According to hybrid DFT (HSE06), the (10-10) surface of rhombohedral BaTiO3 (R3m) (ending in half a plane of O over BaTiO, from the bulk band edges) has an ionisation energy of 7.01 eV.
According to DFT (r2SCAN), the (100) facet of Bi₂S₆O₂₁ (P1̄, no. 2) (top layer 2 O (out of SO₂), then O (out of SO), O, S (out of SO), S (out of SO₂) and 2 O, from the bulk band edges) has an ionisation energy of 8.82 eV.
According to r²SCAN+U, the (0001) facet of CoRuF₆ (R3̄, no. 148) (top layer a half-occupied layer of Co, then 3 F, from the bulk band edges) has an ionisation energy of 7.68 eV.
According to DFT (r2SCAN), the (101) facet of Rb₂HgO₂ (I4/mmm, no. 139) (top layer Rb, then O, from the bulk band edges) has an ionisation energy of 3.28 eV.
At the DFT (r2SCAN) level, the (110) facet of Tb₃GaO₆ (Cmc2₁, no. 36) (top layer O, then Tb, from the bulk band edges) (remark: 4f levels left out) shows an ionisation energy of 5.55 eV.
At the hybrid DFT (HSE06) level, the (101̄) facet of MoSbOF₉ (P2₁/c, no. 14) (top layer O, then F, F (out of SbF₂), Mo, 2 F, F, F, F, F, O, SbF (out of SbF₂), F, SbF₂ and Mo, from the bulk band edges) shows an ionisation energy of 10.92 eV.
According to r²SCAN+U, the (100) facet of BaMnB₂O₅ (P2₁/c, no. 14) (top layer O, then Ba, from the bulk band edges) has an ionisation energy of 3.28 eV.
At the hybrid DFT (HSE06) level, the (010) facet of Zr₂Sb₂S₇ (Imm2, no. 44) (top layer S, then Sb and 2 S, from the bulk band edges) shows an ionisation energy of 6.43 eV.
According to hybrid DFT (HSE06), the (210) facet of NaCl-type calcium telluride (top layer a half-occupied layer of CaTe, then CaTe, from the bulk band edges) has an ionisation energy of 5.01 eV.
At the r²SCAN+rVV10 level, the (0001) facet of CaAl2Si2-type BaMg₂As₂ (P3̄m1, no. 164) (top layer Mg, then As, from the bulk band edges) shows an ionisation energy of 4.11 eV.
According to DFT (r2SCAN), the (101̄1) facet of B₆As (boron subarsenide) (R3̄m, no. 166) (top layer As, then B, from the bulk band edges) has an ionisation energy of 6.75 eV.
At the hybrid DFT (HSE06) level, the (110) facet of Rb₃TiF₇ (P4/mbm, no. 127) (top layer a half-occupied layer of Rb₂F₂, then Rb, from the bulk band edges) shows an ionisation energy of 7.18 eV.
At the hybrid DFT (HSE06) level, the (001) surface of Rb2CuBr2Cl2 (Cmce) (ending in Cl over Rb2CuBr2, from the bulk band edges) shows an ionisation energy of 7.35 eV.
At the r²SCAN+U level, the (0001) facet of Cs₂NaCrF₆ (R3̄m, no. 166) (top layer a half-occupied layer of Na, then Cs, from the bulk band edges) shows an ionisation energy of 4.59 eV.
At the r²SCAN+rVV10 level, the (011̄2) facet of K₄CdCl₆ (potassium hexachlorocadmate) (R3̄c, no. 167) (top layer Cl, then 2 K, from the bulk band edges) shows an ionisation energy of 7.25 eV.
According to DFT (r2SCAN), the (110) surface of Bi12GeO20 (I23) (ending in half a plane of Bi over 3 O, from the bulk band edges) has an ionisation energy of 5.71 eV.